Q: What does r2SCAN+U give for perovskite KNiF3 [Pm-3m, #221] (T = 300 K)?
A: The κL is 4.7 W/(m·K), the κ_lat without phonon-isotope scattering is 4.7 W/(m·K), the lattice thermal conductivity at a crystallite size of 100 nm is 4.0 W/(m·K), the lattice contribution to the thermal diffusivity is 1.6 mm²/s, the isochoric volumetric heat capacity is 2.83 MJ/(m³ K) and the anharmonic linewidth/frequency (heat-capacity-weighted, %) is 3.4.

Q: What does HSE06+SOC give for holes in Si(CN2)2 [Pn-3m]?
A: The Seebeck coefficient (1e+18 cm⁻³ doping, 600 K) is 772 μV/K, the Seebeck coefficient (1e+19 cm⁻³ doping, 600 K) is 574 μV/K, the Seebeck coefficient (1e+20 cm⁻³ doping, 600 K) is 375 μV/K and the Seebeck coefficient (1e+21 cm⁻³ doping, 600 K) is 177 μV/K.

Task: estimate the DFT (r2SCAN) result for Sr7Hf(BO3)6 [R-3, #148].
Answer: high-frequency relative permittivity 2.98, ε_ion 7.93, n 1.73, optical anisotropy Δn 0.021, sub-bandgap reflectance 0.071 and electronic polarizability αe 40.2 Å³ per formula unit

Task: estimate the r2SCAN+rVV10 and HSE06 result for NbP2S6 [P1].
Answer: frequency of the strongest IR mode 585 cm⁻¹, integrated molar absorption coefficient of the strongest IR band 1125 km/mol, combined IR intensity of all vibrational modes 4931 km/mol and wavenumber of the highest-lying longitudinal polar phonon 624 cm⁻¹